Simulation summary

r²SCAN predicts that monoclinic Au₆Pd₃Ti₂ (C2/m, no. 12) has a shortest Ti–Pd bond length of 2.75 Å, a shortest Ti–Au bond length of 2.78 Å, a shortest Pd–Au bond length of 2.79 Å and an Au–Au nearest-neighbor distance of 2.80 Å. r2SCAN+rVV10 predicts that trigonal AlPSSi (P3m1, no. 156) has a volume of 21.4 Å^3/atom.